Formula & Space group & Case & Functional & Remark & Result \\
\hline
CdTe & F-43m & in shear on (110) along [1-10], other stresses relaxed & r²SCAN & past the first instability in r2SCAN & ΔV/V0 at shear strain γ = 49% -9.8 %; ΔV/V0 at shear strain γ = 52.5% -11.0 %; ΔV/V0 at shear strain γ = 56% -12.2 %; ΔV/V0 at shear strain γ = 59.5% -13.4 %; ΔV/V0 at shear strain γ = 61.3% -13.9 %; ΔV/V0 at shear strain γ = 63% -14.3 % \\
one Cs atom on free-standing monolayer 1H-MoS2 with Nb in place of one Mo & - & at the transition state for passing through & r2SCAN+rVV10 & - & shortest Cs-Mo distance 2.80 angstrom; E_def(sheet) 9.71 eV \\
zinc-blende GaP & #216 & silicon-vacancy pair (Si_Ga–V_P), charge +1, spin 1/2, about Cs symmetry, nucleus: Ga with 4 P at 2.36 to 2.37 Å, 7.66 Å from the atom with the most spin, mean of 2 alike & PBEsol on HSE06 geometries & this charge is never the stable one & Voronoi atomic spin population ρ 0.010 electrons \\
Zr on Ti's site in amorphous Ti35Al15N50 & - & mean over sites & RPBE on r2SCAN geometries & not checked against measurements; a learned potential made the glass; some hops don't start from their lowest state; only 2 sites gave a value; sites were chosen for an easy hop of the host's atom & dopant–vacancy pair binding energy, adjacent Ti vacancy, positive if attractive 0.11 eV; activation energy offset from titanium self-diffusion by vacancy hopping (migration energy difference minus vacancy binding energy) -0.44 eV \\
diamond cubic Si & Fd-3m & S on Si's site next to interstitial O, in its lowest form at each charge & DD-r2SCAN & - & relaxation volume of the defect with charge 0 4.3 Å3; min. slope of formation energy vs. (001) biaxial tensile strain across orientational variants of the defect, charge 0 -118 meV/%; (dE_f/dε_∥)_max over orientations, (001) biaxial strain, tension positive, q = 0 135 meV/%; lowest slope of formation energy vs. tensile strain among defect orientations, uniaxial stress along [110], charge 0 -86 meV/%; rate of change of the formation energy with uniaxial-stress tensile strain along [110], q = 0, highest value over orientations 108 meV/% \\
Ta₃N₅ in non-crystalline form & - & reaction Ta-N + HBr → Ta-Br + H-N of one molecule with one Ta-N bond, at one 2.12 Å bond picked as typical, with the attacked Ta bonded to 6 N, and the leaving N to 4 Ta at angles of 88°, 99° and 171° to the bond, with the molecule beside it, before it reacts & r2SCAN+rVV10 & a learned potential made the glass; other bonds change too & Bader charge on the attacked Ta atom 2.56 e; QTAIM charge of the leaving N atom -1.53 e; Bader charge q of the Br from the incoming molecule -0.12 e; Bader charge q(H) of the transferred atom 0.14 e \\
CuAu-I ordered As₂GaIn & - & carbon-carbon pair (C_As–C_As), ordered alloy, lowest-energy configuration for each charge state & DD-r2SCAN & the pair may not be bound; not checked against measurements & minimum principal component of the elastic dipole tensor, charge state -2, Fermi level at the valence band maximum (positive for expansion) -26.4 eV; intermediate principal value of the force dipole tensor (elastic dipole, positive for dilation of the crystal) in the -2 charge state, EF at the valence band top -24.0 eV; maximum principal elastic dipole, charge -2, EF − E_VBM = 0 (positive for expansion) -19.4 eV \\
am-InGaZnO₄ & - & Ga atom (bonded to 5 O; to 4 O without the defect; 3.53 Å from the defect) at interstitial H (charge +1; as a hydroxyl; nearest metals Ga at 2.3 Å, In at 2.5 Å, Zn at 2.5 Å, In at 2.8 Å and In at 3.4 Å) & HSE06 on r2SCAN geometries & such values missed their lab check; a learned potential made the glass; includes a lasting rearrangement of the glass & ⁷¹Ga QCC (C_Q) 12.5 MHz \\
the gas-phase protolysis VOCl3 + N2H4 → VO(NH2NH)Cl2 + HCl & - & - & ωB97X-D3(BJ) & - & V-N distance (new bond, first product) 1.90 angstrom; Mayer bond order (MBO) of the newly formed V–N bond in the first product 1.55; Hirshfeld charge of V in the first product 0.43 e; H–Cl internuclear separation for the new bond in the second-listed product 1.28 angstrom; Mayer bond order (MBO) of the newly formed H–Cl bond in the second product 0.99 \\
bare Cu2O(111) & - & ordered monolayer of the carboxylic acid C5H10O2 (R-COOH → RCOO* + H*, R = butyl, H* on a surface anion), 4.84 molecules per nm², 3 per cell & BEEF-vdW on rev-vdW-DF2 geometries & this kind of calculation missed its lab check; such changes were mostly too negative; a non-stoichiometric surface may be more stable; not every molecule is bonded to the surface; protons moved, so the layer isn't quite the equation's product; includes a rearrangement of the surface & ΔΦ (vacuum level shift, no band bending) -1.43 eV \\
hydroxylated (-111) surface of monoclinic ZrO₂ with 4.5 bridging OH groups per nm² & - & C atom (bonded to 3 H and Hf) of intact adsorbed Hf(MeCp)2Me(OMe), θ = 0.75 nm⁻² & r2SCAN ΔSCF on r2SCAN+rVV10 geometries & not checked against measurements & core-level C 1s binding-energy shift (relative to C bonded to 3 H and Hf in gaseous Hf(MeCp)2Me(OMe)) -0.54 eV; initial-state part of the C 1s shift (relative to C bonded to 3 H and Hf in gaseous Hf(MeCp)2Me(OMe)) 0.66 eV; final-state (screening) part of the C 1s shift (relative to C bonded to 3 H and Hf in gaseous Hf(MeCp)2Me(OMe)) -1.20 eV \\
β-Si₃N₄(0001) with 6.0 NH₂/nm² and 6.0 NH/nm² & - & band of the free N-H stretch of hydrogen-bonded NH2 bonded to Hf and Si (one mode per cell) at the reacting site before the step N-HfCl(NH2)2* + NH3 → N-Hf(NH2)3* + HCl (earlier: HfCl4 binds at N-H and loses Cl as HCl, then NH3 replaces the grafted group's Cl with NH2, releasing HCl (twice)), cell area 1.5 nm² & GGA-PBEsol & such values missed their lab check in r2SCAN+rVV10 & band position (harmonic approximation) 3370 cm^-1 \\
ZrSiO4 & I41/amd & interstitial Mn, in the lowest form on its migration path & GGA-PBEsol & the supercell may bias an open shell's anisotropy; not checked against measurements & minimum principal component of the elastic dipole tensor, charge state +3, Fermi level at the valence band maximum (positive for expansion) 10.8 eV; intermediate principal value of the force dipole tensor (elastic dipole, positive for dilation of the crystal) in the +3 charge state, EF at the valence band top 13.6 eV; maximum principal elastic dipole, charge +3, EF − E_VBM = 0 (positive for expansion) 19.0 eV \\
a Ga vacancy near the interface of pseudomorphic Al0.5Ga0.5N on GaN(0001) & - & 1.6 Å into the GaN from interface 2, the N face, (000-1), of GaN against Al0.5Ga0.5N, at a site bonded to 4 N & HSE & one site in one model & total spin magnetization in charge state -2 1 μB; shortest N-N distance across the vacancy in charge state -2 3.51 angstrom; Hirshfeld spin population of the most spin-polarized atom, N, charge state -2 0.75 μB \\
one Cl atom on free-standing monolayer 1H-WSe₂ with a double Se vacancy spanning both faces at minimum separation & - & - & r2SCAN+rVV10 & bonds of the sheet break open & ΔZPE (transition state minus adsorbed state) for passage through the sheet 0.00 eV \\
AlSc & #221 & vacancy-mediated migration of beryllium, substituting for Sc, as a complex with a vacant Sc site & optB86b-vdW on r2SCAN geometries & not checked against measurements; the whole cell distorts, so it may depend on the cell's size; an upper bound; activation energies built on it missed their lab check & migration energy for three-dimensional diffusion 1.55 eV; highest saddle-point energy for solute jumps, relative to the most stable solute–vacancy pair 1.27 eV \\
HfO₂ & #29 & substitutional magnesium on the hafnium site (Mg_Hf), M_tot = 1 μ_B at q = -1, M_tot = 0 μ_B at q = -2 & HSE & one charge is never the lowest (negative U); such values missed their lab check & 1D effective phonon energy ħΩ, charge -1, -1/-2 CCD 29 meV; E_rel (q = -2, from the q = -1 geometry) 1.42 eV; electron–phonon coupling strength (Huang–Rhys factor) in charge state -2, from the geometry of charge state -1 37; 1D effective phonon energy ħΩ, charge -2, -1/-2 CCD 34 meV; emission linewidth at 0 K for electron capture by the -1 charge state 0.57 eV \\
the gas-phase ligand exchange W(CH3)6 + SiH3N(CH3)2 → W(N(CH3)2)(CH3)5 + SiH3CH3 & - & - & ωB97M-V//ωB97X-D3(BJ) & - & quantum tunnelling correction factor at 100 °C from the Eckart model for the highest transition state 1.1; quantum tunnelling correction factor at 200 °C from the Eckart model for the highest transition state 1; quantum tunnelling correction factor at 300 °C from the Eckart model for the highest transition state 1; quantum tunnelling correction factor at 400 °C from the Eckart model for the highest transition state 1 \\
ligand-exchange reaction InCl₃ + Al(N(CH₃)₂)3 → In(N(CH₃)₂)Cl₂ + Al(N(CH₃)₂)2Cl in the gas phase & - & - & r2SCAN-D4//ωB97X-D3(BJ) & not checked against measurements & 298 K reaction enthalpy 4.6 kJ mol⁻¹ \\
As₂Se₃ in non-crystalline form & - & one HF molecule, single-cell bottleneck, center-to-nearest-atom distance 1.81 Å in the pristine glass, closest approach 2.14 Å between H and Se & transition-state theory on r2SCAN+rVV10 & not checked against measurements; a learned potential made the glass; a lower path may be missing; uncertain by an order of magnitude or more; a real film may be far more permeable & decimal logarithm of the permeability P (mol m⁻¹ s⁻¹ Pa⁻¹) of that simulation cell in the dilute-gas limit at 200 °C -17.5; decimal logarithm of the permeability P (mol m⁻¹ s⁻¹ Pa⁻¹) of that simulation cell in the dilute-gas limit at 400 °C -16.5 \\
α-cristobalite SiO₂(101) slab terminated by 4.9 single Si–OH groups per nm² of surface & - & etch step (*O)3Si(NH2) + HF(g) + H2O(g) → (*O)3SiF + H2O(g) + NH3(g) (HF replacing NH2, with H2O as the proton's relay), 1.63 nm² surface cell & rev-vdW-DF2//r2SCAN+rVV10 & not checked against measurements; a proton is already shared or passed in the adsorbed state; other bonds change too & ΔE_ads of the co-adsorbed reactant pair (negative if favorable) -1.53 eV \\
bare (10-10) face of AlN & - & C atom (in C12H10Co2O6; bonded to O and Co, and to N of the surface; one of 2 alike) of reacted dicobalt hexacarbonyl tert-butylacetylene (rearranged), θ = 0.59 nm⁻² & HSE06 ΔSCF on r2SCAN+rVV10 geometries & its lab check passed, but had no case like this; other products may be lower; less sure, as electrons probably drifted into a level that the hole pulls down & BE(C 1s) relative to E_vac of the surface prior to adsorption (single-line experimental calibration) 292.42 eV \\
fragmentation of surface-bound AlH(CH₃)₂ into AlH(CH₃) and CH₃ adsorbates on Al-terminated Al₃Ti(110) after preadsorption of 15.0 × 10¹⁴ F atoms/cm² & - & surface cell area 1.4 nm² & harmonic transition-state theory on optB88-vdW//rev-vdW-DF2 & the same calculation in rev-vdW-DF2 missed its lab check on clean surfaces' barriers; the surface itself rearranges; an adsorbed state may be short-lived; the layer has a lower arrangement that the search missed; the barrier may be too high, as the path starts above the reactants' lowest state; the saddle has no imaginary mode on a rigid slab; the layer rearranges into a higher form than its reference, and a lower one may exist; may include a further rebuilding of the surface; the saddle is mainly another motion than the bond's breaking & log10(k1/s⁻¹), forward step, T = 200 °C -5.2; log10(k1/s⁻¹), forward step, T = 300 °C -2.1; log10(k1/s⁻¹), forward step, T = 400 °C 0.0 \\
MoO₂F₂ on Mo(110) with 10.7 preadsorbed NH per nm² & - & surface cell area 1.12 nm² & rev-vdW-DF2 & this method missed its lab check on clean surfaces; the layer rearranges into a higher form than its reference, and a lower one may exist & surface binding energy of the adsorbate, Eb (negative if bound) -2.74 eV \\
tetragonal SrTiO3 & I4/mcm & Co on Ti's site, net spin 2 μB at charge +1 and 1 μB at charge 0 & DD-r2SCAN & the same atoms are lower as another defect; the spin is unsure; depends on the cell's size; may include a distortion of the host itself; such values missed their lab check & E_rel (q = +1, from the q = 0 geometry) 0.80 eV; electron–phonon coupling strength (Huang–Rhys factor) in charge state +1, from the geometry of charge state 0 17; 1D effective phonon energy ħΩ, charge +1, +1/0 CCD 36 meV; E_rel (q = 0, from the q = +1 geometry) 0.90 eV; electron–phonon coupling strength (Huang–Rhys factor) in charge state 0, from the geometry of charge state +1 21; 1D effective phonon energy ħΩ, charge 0, +1/0 CCD 34 meV \\
As diffusion along the Σ11 (113)[1-10] symmetric tilt grain boundary in fcc Ir & - & - & r²SCAN & this method missed its lab check & Q = E_f + Em along [1-10] (E_f = 0 if no defect must form) 2.56 eV \\
InF₃ (01-12) surface & - & reaction In(acnac)3* → In vacancy + In(acnac)3(g) (acnac = 4-iminopent-2-en-2-olate) at a top In atom (originally bonded to 6 F), 1.17 nm² surface cell & rev-vdW-DF2//r2SCAN+rVV10 & not checked against measurements; a state may be metastable; crowded by its periodic images & E_des of the etch product 3.26 eV \\
monoclinic Hf₀.₅Zr₀.₅O₂ (P21/c) alloyed with Y and V at 9.38% and 9.38% of the metal sites, respectively & - & zero stress, one Hf₁₃Zr₁₃Y₃V₃O₆₄ special quasirandom structure (SQS) & HSE & not checked against measurements & pseudocubic short-axis length 5.134 angstrom; intermediate pseudocubic lattice parameter 5.157 angstrom; largest of the three pseudocubic cell lengths 5.372 angstrom \\
InP & #216 & ordered alloy formed by replacing 1 out of every 8 P atoms with As, F-43m In₈P₇As cell, zero net charge, [111] tensile loading, transverse and shear stresses relaxed & r²SCAN & - & relative change in volume ΔV/V0 under 1% tensile strain 0.6 %; relative change in volume ΔV/V0 under 2.5% tensile strain 1.4 %; relative change in volume ΔV/V0 under 5% tensile strain 2.9 %; relative change in volume ΔV/V0 under 7.5% tensile strain 4.6 %; relative change in volume ΔV/V0 under 10% tensile strain 6.3 %; relative change in volume ΔV/V0 under 12.5% tensile strain 8.3 % \\
Al-doped MgZnO₂ (Pmc2₁) with 3.12% of the Mg sites replaced by Al (6.6×10²⁰ cm⁻³) & - & ordered alloy phase, periodic dopants in the neutral charge state, undoped r2SCAN lattice vectors, spin-orbit effects omitted & TASK on r2SCAN geometries & the same calculation in HSE06 missed its lab check & theoretical electron-induced band gap change in the pristine host (jellium model, equal carrier density) -0.048 eV; increase in the absorption threshold energy on adding the same number of electrons to the undoped host in jellium 0.652 eV; optical mass of the pristine host at the same free-electron density with compensating jellium 0.456 m_e; unscreened free-carrier plasma energy of the undoped crystal with as many electrons and a uniform neutralising background 1.41 eV \\
prereaction complex for gas-phase formation of PtF₂(CO)₂ and CH₄ from Pt(CH₃)F(CO)₂ and HF by protonolysis & - & spin multiplicity 1 & ωB97X-D3(BJ) & - & platinum–carbon distance for the bond that the reaction cleaves 2.05 angstrom; MBO(Pt–C) for the bond broken during the reaction 0.90; hydrogen–fluorine distance for the bond that the reaction cleaves 0.96 angstrom; MBO(H–F) for the bond broken during the reaction 0.86; Pt–F separation for the bond created by the reaction 3.51 angstrom; Pt-F MBO (bond formed on reaction) 0.02 \\
amorphous In-Ga oxide (In:Ga = 1:1) & - & O atom (bonded to 2 In and 1 Ga; 2.29 Å from the defect) at an O vacancy holding two H (charge 0; as two H on metals; the missing O was bonded to 3 In and 1 Ga; nearest metals In at 1.9 Å, In at 2.1 Å, Ga at 2.4 Å, In at 2.5 Å and In at 3.9 Å) & LAK on r2SCAN geometries & such values missed their lab check; a learned potential made the glass & C_Q (e²qQ/h) of ¹⁷O 5.71 MHz \\